Simulation summary

Calculations on neutral Ti on the Ni site in NiTiBaP2 in I-4m2 (25 atoms per supercell, pure elements as reference) with MACE-MPA-0 (machine-learned potential) yield a ΔE_f of 0.47 eV.
With r²SCAN+D4, we obtain for a neutral O interstitial in CdZnS2 in P-4m2 (32-atom cell, from the pure elements) a ΔE_f of 0.16 eV.
Calculations on a neutral P-on-Au antisite in SrAuP in I-4m2 (30-atom cell, from the pure elements) with r²SCAN+D3(BJ)-ATM (remark: doubtful: it includes the strain energy of another functional's geometry) yield a ΔE_f of 0.63 eV.
Calculations on neutral Al on the La site in Al4Pd2RuLa in R-3m (32 atoms per supercell, pure elements as reference) with r²SCAN+SOC (remark: doubtful: it includes the strain energy of another functional's geometry) yield a ΔE_f of 3.31 eV.